With DFT-PBEsol, we obtain for anatase TiO2 with 3 Ce for Ti in 8 formula units (one quasi-random cell, stress-free, space group P1) (remark: not checked against measurements; the anatase cell is probably only metastable; the anatase cell is partly reconstructed; functionals give different forms of the anatase cell) a lowest zone-center optical phonon frequency of the 24-atom cell without LO-TO splitting of 40 1/cm and a highest zone-centre optical phonon frequency in the 24-atom cell without LO-TO splitting of 805 1/cm.
With DFT-PBEsol, we obtain for TiO2 in the rutile structure with Sc on 2 of the Ti sites and 1 O site left vacant in 8 formula units ((110) film held at -2% biaxial epitaxial strain, most favorable configuration found, Imm2 (No. 44)) (remark: not checked against measurements; for one orientation of the dopants) a lowest zone-center optical phonon frequency of the 23-atom cell without LO-TO splitting of 70 1/cm and a highest zone-centre optical phonon frequency in the 23-atom cell without LO-TO splitting of 849 1/cm.
With DFT-PBEsol, we obtain for perovskite SrTiO3 with 1 Sc for Ti and 1 interstitial H in 8 formula units (lowest arrangement found, stress-free, space group P1) (remark: not checked against measurements; its symmetry isn't settled) a lowest zone-center optical phonon frequency of the 41-atom cell without LO-TO splitting of 27 1/cm and a highest zone-centre optical phonon frequency in the 41-atom cell without LO-TO splitting of 2951 1/cm.
With DFT-PBEsol, we obtain for a superlattice of alternating (111) layers of rock-salt MgO and BeO (4 and 2 cation planes in turn, stress-free, space group Cm) (remark: not checked against measurements; the rock-salt cell is partly reconstructed; functionals give different space groups) a lowest zone-center optical phonon frequency of the 48-atom cell without LO-TO splitting of 59 1/cm and a highest zone-centre optical phonon frequency in the 48-atom cell without LO-TO splitting of 1186 1/cm.